Formula	Symmetry	System	Method	Remark	Result
S3 Se1 W2	Pm, No. 6	n-type conduction	r2SCAN+SOC	The undoped crystal's own electrons and holes change the coefficient by 10 μV/K or more up to 10¹⁸ per cm³ at 900 K, and the second set's often at heavier doping and lower temperature too. Those values hang on the gap, and on giving electrons and holes the same relaxation time. r2SCAN usually makes a gap too narrow. HSE06 gives these bands a gap of 1.39 eV	Seebeck coefficient at 900 K (doping 1e+18 per cm³) -658 μV/K; Seebeck coefficient at 900 K (doping 1e+19 per cm³) -513 μV/K; Seebeck coefficient at 900 K (doping 1e+20 per cm³) -322 μV/K; Seebeck coefficient at 900 K (doping 1e+21 per cm³) -162 μV/K
As1 In3 Te3	Cm, No. 8	n-type conduction	HSE06+SOC	-	Seebeck coefficient at 900 K (doping 1e+18 per cm³) -188 μV/K; Seebeck coefficient at 900 K (doping 1e+19 per cm³) -167 μV/K; Seebeck coefficient at 900 K (doping 1e+20 per cm³) -92 μV/K
Ge1 O4 Sn1	I41md, No. 109	holes	r2SCAN+SOC	-	Seebeck coefficient at 900 K (doping 1e+18 per cm³) 698 μV/K; Seebeck coefficient at 900 K (doping 1e+19 per cm³) 500 μV/K; Seebeck coefficient at 900 K (doping 1e+20 per cm³) 305 μV/K; Seebeck coefficient at 900 K (doping 1e+21 per cm³) 136 μV/K
beta-molybdenum trioxide	-	holes	r2SCAN+SOC	-	Seebeck coefficient at 900 K (doping 1e+18 per cm³) 848 μV/K; Seebeck coefficient at 900 K (doping 1e+19 per cm³) 650 μV/K; Seebeck coefficient at 900 K (doping 1e+20 per cm³) 451 μV/K; Seebeck coefficient at 900 K (doping 1e+21 per cm³) 252 μV/K
Ag1 S3 Sn2 Te1	R-3m, No. 166	n-type conduction	HSE06+SOC	-	Seebeck coefficient at 900 K (doping 1e+18 per cm³) -115 μV/K; Seebeck coefficient at 900 K (doping 1e+19 per cm³) -238 μV/K; Seebeck coefficient at 900 K (doping 1e+20 per cm³) -266 μV/K; Seebeck coefficient at 900 K (doping 1e+21 per cm³) -100 μV/K
Na8 O18 Si6 Sn1	R-3m, No. 166	n-type conduction	r2SCAN+SOC	-	Seebeck coefficient at 900 K (doping 1e+18 per cm³) -547 μV/K; Seebeck coefficient at 900 K (doping 1e+19 per cm³) -350 μV/K; Seebeck coefficient at 900 K (doping 1e+20 per cm³) -166 μV/K
Be1 F4 K1 Li1	P63, No. 173	n-type conduction	r2SCAN+SOC	-	Seebeck coefficient at 900 K (doping 1e+18 per cm³) -583 μV/K; Seebeck coefficient at 900 K (doping 1e+19 per cm³) -385 μV/K; Seebeck coefficient at 900 K (doping 1e+20 per cm³) -196 μV/K
CaNbO4	P-1	holes	HSE06+SOC	The holes are so heavy that they may hop rather than move in bands, which the calculation assumes	Seebeck coefficient at 900 K (doping 1e+18 per cm³) 800 μV/K; Seebeck coefficient at 900 K (doping 1e+19 per cm³) 602 μV/K; Seebeck coefficient at 900 K (doping 1e+20 per cm³) 403 μV/K; Seebeck coefficient at 900 K (doping 1e+21 per cm³) 198 μV/K
ReTeS	F-43m	electrons	r2SCAN+SOC	The undoped crystal's own electrons and holes change the coefficient by 10 μV/K or more up to 10¹⁹ per cm³ at 300 K, up to 10²⁰ at 600 K and up to 10²¹ at 900 K, and the second set's often at heavier doping and lower temperature too. Those values, of which some even have their sign reversed, hang on the gap, and on giving electrons and holes the same relaxation time. r2SCAN usually makes a gap too narrow. HSE06 gives these bands a gap of 0.43 eV	Seebeck coefficient at 900 K (doping 1e+18 per cm³) 121 μV/K; Seebeck coefficient at 900 K (doping 1e+19 per cm³) 115 μV/K; Seebeck coefficient at 900 K (doping 1e+20 per cm³) 24 μV/K; Seebeck coefficient at 900 K (doping 1e+21 per cm³) -148 μV/K
copper aluminum ditelluride (CuAlTe2)	Pm, No. 6	holes	HSE06+SOC	-	Seebeck coefficient at 900 K (doping 1e+18 per cm³) 608 μV/K; Seebeck coefficient at 900 K (doping 1e+19 per cm³) 413 μV/K; Seebeck coefficient at 900 K (doping 1e+20 per cm³) 238 μV/K; Seebeck coefficient at 900 K (doping 1e+21 per cm³) 116 μV/K
Ag2 Ba2 P1 Sb1	P-6m2, No. 187	holes	HSE06+SOC	-	Seebeck coefficient at 900 K (doping 1e+18 per cm³) 82 μV/K; Seebeck coefficient at 900 K (doping 1e+19 per cm³) 196 μV/K; Seebeck coefficient at 900 K (doping 1e+20 per cm³) 136 μV/K
S3 Sb4 Se3	P21/m, No. 11	holes	HSE06+SOC	-	Seebeck coefficient at 900 K (doping 1e+18 per cm³) 723 μV/K; Seebeck coefficient at 900 K (doping 1e+19 per cm³) 528 μV/K; Seebeck coefficient at 900 K (doping 1e+20 per cm³) 332 μV/K; Seebeck coefficient at 900 K (doping 1e+21 per cm³) 157 μV/K
BaYZn3GaO7	P63mc	holes	r2SCAN+SOC	-	Seebeck coefficient at 900 K (doping 1e+18 per cm³) 833 μV/K; Seebeck coefficient at 900 K (doping 1e+19 per cm³) 634 μV/K; Seebeck coefficient at 900 K (doping 1e+20 per cm³) 436 μV/K; Seebeck coefficient at 900 K (doping 1e+21 per cm³) 236 μV/K
Ga2 Th1	I41/amd, No. 141	n-type conduction	HSE06+SOC	-	Seebeck coefficient at 900 K (doping 1e+18 per cm³) 2 μV/K; Seebeck coefficient at 900 K (doping 1e+19 per cm³) -2 μV/K; Seebeck coefficient at 900 K (doping 1e+20 per cm³) -38 μV/K; Seebeck coefficient at 900 K (doping 1e+21 per cm³) -116 μV/K
pyrostilpnite (silver thioantimonite)	-	holes	r2SCAN+SOC	-	Seebeck coefficient at 900 K (doping 1e+18 per cm³) 760 μV/K; Seebeck coefficient at 900 K (doping 1e+19 per cm³) 562 μV/K; Seebeck coefficient at 900 K (doping 1e+20 per cm³) 364 μV/K; Seebeck coefficient at 900 K (doping 1e+21 per cm³) 169 μV/K
Tm2S3	R-3c	electrons	HSE	-	Seebeck coefficient at 900 K (doping 1e+18 per cm³) -783 μV/K; Seebeck coefficient at 900 K (doping 1e+19 per cm³) -584 μV/K; Seebeck coefficient at 900 K (doping 1e+20 per cm³) -386 μV/K; Seebeck coefficient at 900 K (doping 1e+21 per cm³) -188 μV/K
BaAl4O7	Pnma	holes	HSE06+SOC	The holes are so heavy that they may hop rather than move in bands, which the calculation assumes	Seebeck coefficient at 900 K (doping 1e+18 per cm³) 850 μV/K; Seebeck coefficient at 900 K (doping 1e+19 per cm³) 652 μV/K; Seebeck coefficient at 900 K (doping 1e+20 per cm³) 453 μV/K; Seebeck coefficient at 900 K (doping 1e+21 per cm³) 254 μV/K
O4 Sb1 Sc1	Cmmm, No. 65	holes	r2SCAN+SOC	-	Seebeck coefficient at 900 K (doping 1e+18 per cm³) 717 μV/K; Seebeck coefficient at 900 K (doping 1e+19 per cm³) 519 μV/K; Seebeck coefficient at 900 K (doping 1e+20 per cm³) 323 μV/K; Seebeck coefficient at 900 K (doping 1e+21 per cm³) 150 μV/K
rhombohedral bismuth	-	holes	HSE06+SOC	-	Seebeck coefficient at 900 K (doping 1e+18 per cm³) -22 μV/K; Seebeck coefficient at 900 K (doping 1e+19 per cm³) -9 μV/K; Seebeck coefficient at 900 K (doping 1e+20 per cm³) 115 μV/K; Seebeck coefficient at 900 K (doping 1e+21 per cm³) 148 μV/K
O9 Sr4 V2	P-3c1, No. 165	holes	HSE06+SOC	The holes are so heavy that they may hop rather than move in bands, which the calculation assumes	Seebeck coefficient at 900 K (doping 1e+18 per cm³) 875 μV/K; Seebeck coefficient at 900 K (doping 1e+19 per cm³) 677 μV/K; Seebeck coefficient at 900 K (doping 1e+20 per cm³) 478 μV/K; Seebeck coefficient at 900 K (doping 1e+21 per cm³) 277 μV/K
Cd1 Cu2 Ge1 Se1 Te3	Cm, No. 8	n-type conduction	r2SCAN+SOC	The undoped crystal's own electrons and holes change the coefficient by 10 μV/K or more up to 10¹⁹ per cm³ at 300 K, up to 10¹⁹ at 600 K and up to 10²⁰ at 900 K, and the second set's often at heavier doping and lower temperature too. Those values hang on the gap, and on giving electrons and holes the same relaxation time. r2SCAN usually makes a gap too narrow. HSE06 gives these bands a gap of 0.52 eV	Seebeck coefficient at 900 K (doping 1e+18 per cm³) -43 μV/K; Seebeck coefficient at 900 K (doping 1e+19 per cm³) -68 μV/K; Seebeck coefficient at 900 K (doping 1e+20 per cm³) -132 μV/K
Ca1 O3 Sr2	P-3m1, No. 164	n-type conduction	r2SCAN+SOC	-	Seebeck coefficient at 900 K (doping 1e+18 per cm³) -663 μV/K; Seebeck coefficient at 900 K (doping 1e+19 per cm³) -465 μV/K; Seebeck coefficient at 900 K (doping 1e+20 per cm³) -271 μV/K; Seebeck coefficient at 900 K (doping 1e+21 per cm³) -104 μV/K
8H-ZnS	P63mc	holes	r2SCAN+SOC	-	Seebeck coefficient at 900 K (doping 1e+20 per cm³) 334 μV/K
triclinic RhBi2	-	holes	HSE06+SOC	-	Seebeck coefficient at 900 K (doping 1e+18 per cm³) 7 μV/K; Seebeck coefficient at 900 K (doping 1e+19 per cm³) 8 μV/K; Seebeck coefficient at 900 K (doping 1e+20 per cm³) 12 μV/K; Seebeck coefficient at 900 K (doping 1e+21 per cm³) 40 μV/K